Computed values

Crystal  Case  Method  Remark  CBM depth below vacuum [eV]
PbSe  nanosheet  rSCAN  doubtful  2.6